MEAM (force field) predicts that Ni3Fe2Co (space group Cm) has a shear modulus (Hill average) of 76.29 GPa, a Young's modulus (Hill average) of 201.6 GPa, a Poisson's ratio (Hill average) of 0.321, a longitudinal speed of sound in a polycrystal of 5.857 km/s, a transverse speed of sound in a polycrystal of 3.005 km/s and an elastic Debye temperature of 445.8 K.

QSGW predicts that hexagonal Kr (space group P6$_3$/mmc, #194) has an onset of strong absorption (10 per μm) of 12.74 eV, a reflectance at 589 nm of 2.244 %, a refractive index at 589 nm of 1.352, an extinction coefficient at 589 nm of 0.000, a refractive index at 193 nm of 1.392 and an extinction coefficient at 193 nm of 0.000. Measurements on Kr (solid, Fm-3m) find a refractive index of 1.346 (at 546.1 nm, solid at the triple point).

r2SCAN meta-GGA predicts that tetragonal Sc$_2$Rh$_4$Ag$_2$B (scandium rhodium silver boride) (space group I4/mmm, #139) (in the Sc$_2$Rh$_4$Cu$_2$B lattice) has a mean distance to the nearest neighbour of 2.187 Å and a mean distance from the Ag site to its first shell of neighbours of 2.057 Å.

rev-vdW-DF2 gives trigonal HfTi$_2$Te$_6$ (hafnium titanium telluride) (space group P-31m, #162) (biaxially strained by +2.4% in the (0001) plane) (remark: doubtful: the average over energy may be far from the value at the Fermi level itself, and can even change the other way) a density of states within about 0.2 eV of the Fermi level of 0.500 states/eV per atom.

r2SCAN meta-GGA predicts that rhombohedral Cs$_3$MoO$_3$H$_3$ (space group R3, #146) (+1% uniaxial strain parallel to [1-100]) has an electron effective mass of 1.17 m_e.

DFT (PBEsol) gives tetragonal Ag-Ti-Pt compound AgTiPt$_6$ (space group P4/mmm, #123) a volume of 15 Å³/atom.

r2SCAN meta-GGA gives monoclinic Rh-Ni-Ag compound Rh$_2$NiAg$_3$ (space group C2/m, #12) a volume of 15 Å³/atom.

r2SCAN meta-GGA gives tetragonal CaAl$_2$Sb (calcium aluminum antimonide) (space group P4/mmm, #123) a density of states within about 0.2 eV of the Fermi level of 0.422 states/eV per atom.

r2SCAN meta-GGA gives monoclinic Y$_4$Ag$_4$Se$_3$STe$_4$ (space group Pm, #6) (sheared by +5.4% between the [001] and [010] axes) a hole mass (harmonic mean over directions) of 0.642 m_e, an energy relative to the unstrained cell of 4.899 meV/atom and a shear stress of 1.046 GPa.

DD-RSH-CAM predicts that tetragonal CO$_2$ (space group P4$_2$/mnm, #136) (at 2 GPa) has a theoretical smallest direct gap of 12.70 eV.

DFT (PBEsol) gives tetragonal Zr-Ir-Al compound ZrIr$_6$Al (space group P4/mmm, #123) (+2% uniaxial strain parallel to [001]) a volume of 15 Å³/atom.

PBEsol+DMFT predicts that MoAg (space group R-3m) has a theoretical band gap of 0.0 eV.

MACE-MPA-0 (machine-learned potential) predicts that tetragonal Pt-Ni-Cu-Al compound PtNiCu$_3$Al$_5$ (space group P4mm, #99) has a shear modulus (Hill average) of 27.37 GPa, a Young's modulus (Hill average) of 77.21 GPa, an elastic constant C11 of 146.7 GPa, an elastic constant C12 of 141.2 GPa, an elastic constant C13 of 142.5 GPa and an elastic constant C33 of 151.0 GPa.

LAK gives NbPt5Pd2 (space group I4/mmm) (remark: doubtful: it includes the strain energy of another functional's geometry) a formation energy of -0.4 eV/atom.

PET-OMat-S (machine-learned potential) predicts that tetragonal Cr-Ni compound CrNi$_8$ (space group I4/mmm, #139) has an elastic constant C44 of 137.7 GPa, a Poisson's ratio (Hill average) of 0.289, a longitudinal speed of sound in a polycrystal of 6.026 km/s, a transverse speed of sound in a polycrystal of 3.284 km/s and an elastic Debye temperature of 493.3 K.

evGW0@r2SCAN predicts that monoclinic Hf$_2$PtS$_2$Se$_4$ (space group Cm, #8) (uniaxial strain ∥ [001]: +2%, transverse dimensions constant) has a theoretical band gap of 1.8 eV.

PBEsol+DMFT gives orthorhombic Hf$_2$Mn$_2$N (hafnium manganese nitride) (space group Cmmm, #65) a largest lasting moment of a d shell in the paramagnet of 2.429 μB and a largest instantaneous moment of a d shell of 2.960 μB.

r2SCAN-L predicts that D022 TaPd3 (space group I4/mmm) (+1.6% uniaxial strain along [100]) has a density of states within about 0.2 eV of the Fermi level of 0.374 states/eV per atom and a mean Fermi velocity of 5.175 10⁵ m/s.

DFT (PBEsol) predicts that cubic Pd-Al compound PdAl$_2$ (space group Fm-3m, #225) has a formation energy of -0.6 eV/atom.

BEEF-vdW predicts that monoclinic Zr$_4$NiPdGe$_2$Si$_2$ (space group Cm, #8) (remark: doubtful: it includes the strain energy of another functional's geometry) has a formation energy of -0.8 eV/atom.

DFT (PBEsol) gives Cr3Al2C2 (space group Cmmm) (remark: not the ground state) a volume of 11 Å³/atom.

DFT (PBEsol) predicts that tetragonal Fe$_2$Pt$_5$Ni$_2$Si (iron platinum nickel silicide) (space group P4/mmm, #123) (remark: doubtful) has a density of states within about 0.2 eV of the Fermi level of 1.743 states/eV per atom and a spin polarisation near the Fermi level of -11.50 %.

HSE06 hybrid DFT gives InGa3As2P2 (space group Pmm2) a theoretical smallest direct gap of 1.508 eV.

r2SCAN meta-GGA predicts that rhombohedral Cd$_4$ZnO$_5$ (cadmium zinc oxide) (space group R3m, #160) has a formation energy of -1.2 eV/atom.

PET-OMat-S (machine-learned potential) gives Ti2MnFe (space group Pm-3m) a bulk modulus of 175 GPa.

DFT (PBEsol) gives rhombohedral MnCr$_2$SnSe$_6$ (manganese chromium tin selenide) (space group R3, #146) a formation energy of -0.4 eV/atom.

PET-MAD-S 1.6 (machine-learned potential) predicts that monoclinic In$_5$AlP$_6$ (indium aluminum phosphide) (space group C2/m, #12) has a volume of 20 Å³/atom.

rev-vdW-DF2 gives hexagonal TaMo$_3$Se$_8$ (tantalum molybdenum selenide) (space group P-6m2, #187) (biaxially strained by -0.8% in the (0001) plane) a density of states within about 0.4 eV of the Fermi level of 0.233 states/eV per atom, an energy relative to the unstrained cell of 1.816 meV/atom and a mean in-plane stress, positive in tension of -1.660 GPa.

HSE06 hybrid DFT gives orthorhombic Ir-Rh-Al-Sn compound Ir$_2$Rh$_4$Al$_3$Sn$_3$ (space group Pmmm, #47) a formation energy of -0.8 eV/atom.

r2SCAN+rVV10 predicts that monoclinic La$_4$SnAsTe$_2$ (space group P2/m, #10) has a formation energy of -1.7 eV/atom.

r2SCAN meta-GGA predicts that rhombohedral Ga$_4$AlP$_5$ (gallium aluminum phosphide) (space group R3m, #160) (biaxially strained by +0.8% in the (0001) plane) has a volume of 21 Å³/atom.

MS2 gives hexagonal MnCN$_2$ (space group P6$_3$/mmc, #194) (in the CoCN$_2$ lattice) a density of states within about 0.2 eV of the Fermi level of 0.222 states/eV per atom, a spin polarisation near the Fermi level of -22.02 % and a largest spin moment on one atom of 1.028 μB.